Simulation summary

HISS+SOC gives Cs2SnCl2I2 [I4/mmm] (+1.6% biaxial strain in the (100) plane, other dimensions held) (remark: without LO-TO splitting) a highest optical phonon frequency at Γ of 113 1/cm.
EAM (force field) gives ZrTi2Mo [P4/mmm] (remark: doubtful: it relaxed to a cell whose proportions differ from the given one's by over 8%) a Hill-averaged shear modulus G_H of 52.45 GPa, a VRH Young's modulus of 140.5 GPa, an elastic stiffness constant C11 of 173.0 GPa, an elastic stiffness constant C12 of 133.6 GPa, an elastic stiffness constant C13 of 128.0 GPa and an elastic stiffness constant C33 of 190.4 GPa.
LDA gives K2YSbTe4 [P2/m, No. 10] (remark: doubtful: it includes the strain energy of another functional's geometry) a formation energy of -1.0 eV per atom.
PBEsol gives TiAlC2 [P4/mmm, No. 123] a mean atomic volume of 10 A^3/atom.
r2SCAN gives ScNiF6 [R-3, No. 148] (at p = 6 GPa) (remark: without LO-TO splitting) a highest optical phonon frequency at Γ of 623 1/cm.
r2SCAN+rVV10 predicts that HfNb2 [P-62m] has a density of states within about 0.2 eV of the Fermi energy of 1.390 states/eV per atom.
MACE-MPA-0 (machine-learned potential) gives MnFeAl2 [P4/mmm, No. 123] (under biaxial strain of +1% in the (100) plane) a softest optical mode frequency at q = 0 (negative if unstable) of 178.5 1/cm.
r2SCAN predicts that Hf3NbCN3 [Amm2, No. 38] has a density of states within about 0.2 eV of the Fermi energy of 0.304 states/eV per atom.
PBEsol gives NbGa [Cmmm, No. 65] a softest optical mode frequency at q = 0 (negative if unstable) of 76.65 1/cm, an electron-phonon mass enhancement parameter λ of 0.473 and an electron mean free path λ (300 K) of 7.926 nm.
PBEsol predicts that Lu2PdAg [P4/mmm, No. 123] (+1.5% strain applied along the [110] axis) (remark: doubtful) has a density of states within about 0.2 eV of the Fermi energy of 0.562 states/eV per atom and an average electron speed at the Fermi level of 6.608 10⁵ m/s.
r2SCAN gives Zn2SnSiAs2P2 [P1] a directionally averaged hole effective mass (harmonic mean) of 0.207 m_e, a highest zone-center phonon frequency of the computed cell of 451.1 1/cm and a ΔE_mix vs. I-4 Zn2SnSiAs4 and I-4 Zn2SnSiP4 of 3.048 meV per atom.
PBEsol gives SnGe3Si [Imm2, No. 44] a mean atomic volume of 24 A^3/atom.